Computed values

[r2SCAN] CoO in P63mc (remark: not the ground state): net magnetization = 1.5 μB per atom
[r²SCAN+SOC] CoNiInSb (100) in P2₁, monoclinic, 4.9-Å-thick slab: net magnetization = 0.5 μB per atom
[HSE06] TiCo₂Al₃ (110) in P4/mmm, tetragonal, 7.9-Å-thick slab: net magnetization = 0.4 μB per atom
[GAM] V2CrS6 in C2/m, sheet, 1 layer: net magnetization = 0.5 μB per atom
[PBEsol] La₂CoNiO₆ (11-20) in R-3, rhombohedral, 5.4-Å-thick slab: net magnetization = 0.3 μB per atom
[PBEsol] Co2PtNi4 in Imm2, (010) surface, 7.0 Å film: net magnetization = 1.0 μB per atom
[PBEsol] Zr5Fe4Co in P4/mmm: net magnetization = 0.1 μB per atom
[r2SCAN] Co₂Pt₅Ni₃ (100) in C2/m, monoclinic, 8.1-Å-thick slab: net magnetization = 0.9 μB per atom
[r2SCAN] L21 TiCo₂Al (110), 4.1-Å-thick slab (remark: doubtful): net magnetization = 0.2 μB per atom
[rVV10] NdBr3 in Cmcm, sheet, 1 layer: net magnetization = 0.8 μB per atom
[r2SCAN] FeCo₈Ni₃ (10-10) in P-31m, trigonal, 11.1-Å-thick slab: net magnetization = 1.7 μB per atom
[r2SCAN] Pd₃Ni, (0001) slab, thickness: approx. 9 Å: net magnetization = 0.5 μB per atom
[HSE06] CoPd₃Ni₄ (100) in I4/mmm, tetragonal, 7.4-Å-thick slab (remark: doubtful: the cells may be in different spin or electronic states, so their differences needn't come from the stated change): net magnetization = 0.9 μB per atom
[PBEsol] Zr4FeCu3 in P4/mmm, (110) surface, 6.8 Å film: net magnetization = 0.0 μB per atom
[HSE06] Cr2TeO6, (001) film, about 9 Å thick: net magnetization = 0.4 μB per atom
[PBEsol+SOC] Mn₂Ge in I4/mmm, tetragonal: net magnetization = 1.3 μB per atom
[r2SCAN] Y₂CoNi₃Si₂Ge₂ in I2₁2₁2₁, orthorhombic: net magnetization = 0.1 μB per atom
[PBEsol] PbCuF₄ (010) in C2/m, monoclinic, 8.6-Å-thick slab: net magnetization = 0.2 μB per atom
[MGGAC] GdTlSe₂ in R-3m, rhombohedral: net magnetization = 1.8 μB per atom
[PBEsol+SOC] Cr (311) in Im-3m, cubic, 3.8-Å-thick slab (remark: doubtful): net magnetization = 0.4 μB per atom
[HISS] FeSb2O6 in P42/mnm, (100) surface, 7.0 Å film: net magnetization = 0.4 μB per atom
[HSEsol] MnFeCoNi in I-4m2, tetragonal: net magnetization = 2.3 μB per atom [lab value: MnFeCoNi (fcc, Fm-3m): saturation moment per atom 0.19 μB (as-cast, not at 0 K)]
[HISS] FeIr₂Pd (11-20) in R3m, rhombohedral, 5.4-Å-thick slab: net magnetization = 1.1 μB per atom
[HISS] GdFeO3-type BiMnO₃ (100), 11.2-Å-thick slab: net magnetization = 0.8 μB per atom
[r2SCAN] FeNiPt in Cmcm: net magnetization = 1.4 μB per atom
[HSE06] Cs₂LiFeCl₆, (110) slab, around 14 angstroms thick, outermost chlorine swapped out for fluorine: net magnetization = 0.5 μB per atom
[PBEsol] CoPt5 in Cmmm: net magnetization = 0.6 μB per atom
[HISS] PrGeSi in Imma, orthorhombic (remark: doubtful: the cells may differ in a second way, such as a distortion that only some of them made, so their differences needn't come from the stated change): net magnetization = 0.7 μB per atom
[rVV10] MnS₂O₆F₂ in P-3, trigonal, 2D slab, 1 monolayer: net magnetization = 0.5 μB per atom
[optPBE-vdW] Ni8Al in I4/mmm, (001) surface, 5.2 Å film: net magnetization = 0.4 μB per atom
[PBEsol] NpCu2Ge2 in I4/mmm, (100) surface, 4.0 Å film: net magnetization = 0.8 μB per atom
[HSE06] HfTa₂Mn₃, (110) slab, around 9 angstroms thick, outermost manganese swapped out for iron: net magnetization = 0.3 μB per atom